DFT results

With PET-OMat-S (machine-learned potential), we obtain for Co4In3Sn2Sb (P3m1) a lowest zone-center optical phonon frequency (negative if imaginary) of 65.87 cm⁻¹. With MACE-MPA-0 (machine-learned potential), we obtain for Cd5Be3S7Te (Cm) a lowest zone-center optical phonon frequency (negative if imaginary) of 41.82 cm⁻¹. Calculations on Cd5Hg2Se7 (R3m) with PET-MAD-S 1.6 (machine-learned potential) yield a lowest zone-center optical phonon frequency (negative if imaginary) of 15.71 cm⁻¹. Calculations on HfScAl (P6_3/mmc) with PBEsol yield a lowest zone-center optical phonon frequency (negative if imaginary) of 59.71 cm⁻¹. With PET-OMAD-S+D3(BJ) (machine-learned potential), we obtain for InSeBr (P6_3mc) a lowest zone-center optical phonon frequency (negative if imaginary) of 25.93 cm⁻¹. Calculations on Mg4Sn2S3Te3 (P3m1) with PET-MAD-S 1.6 (machine-learned potential) yield a lowest zone-center optical phonon frequency (negative if imaginary) of 34.44 cm⁻¹. Calculations on UBi2O6 (P-3m1) (+3% biaxial strain in the (0001) plane) with r2SCAN+D4 yield a lowest zone-center optical phonon frequency (negative if imaginary) of 59.09 cm⁻¹, a mean high-frequency relative permittivity of 7.024, a zero-frequency electronic refractive index (directional average) of 2.650 and an optical anisotropy Δn (ne − no) of -0.080. Calculations on AuBF5 (P4/n) with rVV10 yield a lowest zone-center optical phonon frequency (negative if imaginary) of 28.30 cm⁻¹. Calculations on In3AsS3 (P2_1/m) with PBEsol yield a lowest zone-center optical phonon frequency (negative if imaginary) of 34.43 cm⁻¹. With r²SCAN, we obtain for HfOS (P2_13) (uniaxial strain ∥ [001]: +1.5%) a lowest zone-center optical phonon frequency (negative if imaginary) of 105.3 cm⁻¹, a mean high-frequency relative permittivity of 6.520 and a zero-frequency electronic refractive index (directional average) of 2.553. With PET-MAD-S 1.6+D3(BJ) (machine-learned potential), we obtain for H3CdSBr3 (P1) a lowest zone-center optical phonon frequency (negative if imaginary) of 35.71 cm⁻¹. Calculations on L12 TiAl3 (Pm-3m) with EAM (force field) yield a lowest zone-center optical phonon frequency (negative if imaginary) of 230.9 cm⁻¹. Calculations on CdMn2GeO6 (R3) with PET-OMat-S (machine-learned potential) yield a lowest zone-center optical phonon frequency (negative if imaginary) of 113.2 cm⁻¹. With SevenNet-0 (machine-learned potential), we obtain for Zn5HgSiO8 (Immm) a lowest zone-center optical phonon frequency (negative if imaginary) of -26.42 cm⁻¹. With PBEsol, we obtain for YAl12 (Fm-3m) a lowest zone-center optical phonon frequency (negative if imaginary) of -137.8 cm⁻¹. With PBEsol, we obtain for C13H11Br2N2Sb (Cm) (at a pressure of 2 GPa) a lowest zone-center optical phonon frequency (negative if imaginary) of 56.02 cm⁻¹, a mean high-frequency relative permittivity of 4.127 and a zero-frequency electronic refractive index (directional average) of 2.032. With PBEsol, we obtain for LiCa2RuO6 (I4/m) a lowest zone-center optical phonon frequency (negative if imaginary) of -78.90 cm⁻¹. Calculations on MgY2SiN4 (I-42m) with PBEsol yield a lowest zone-center optical phonon frequency (negative if imaginary) of 166.7 cm⁻¹, a mean high-frequency relative permittivity of 6.215, a zero-frequency electronic refractive index (directional average) of 2.493 and an optical anisotropy Δn (ne − no) of 0.073. With PBEsol, we obtain for ScIn3AlN5 (R3m) a lowest zone-center optical phonon frequency (negative if imaginary) of 53.83 cm⁻¹. With SevenNet-l3i5 (machine-learned potential), we obtain for HfMo5 (Cmmm) a lowest zone-center optical phonon frequency (negative if imaginary) of 102.2 cm⁻¹. Calculations on CsGa6 (Pm-3m) with SevenNet-l3i5 (machine-learned potential) yield a lowest zone-center optical phonon frequency (negative if imaginary) of -47.91 cm⁻¹. Calculations on Nb3Si2 (P4/mbm) with PET-OMat-S (machine-learned potential) yield a lowest zone-center optical phonon frequency (negative if imaginary) of 93.94 cm⁻¹. With PBEsol, we obtain for Ba2OsN2 (I4/mmm) a lowest zone-center optical phonon frequency (negative if imaginary) of 76.45 cm⁻¹. With PBEsol, we obtain for Mo4AgGeC2 (P-6m2) a lowest zone-center optical phonon frequency (negative if imaginary) of 70.67 cm⁻¹.